First-principles data

## Li2KAsI6 (R-3, No. 148)
PBEsol results
remark: doubtful
electron effective mass m*: 1.95 m0

## LaAlP2O6 (R-3m, No. 166), at 10 GPa
mTASK results
remark: doubtful
electron effective mass m*: 6.90 m0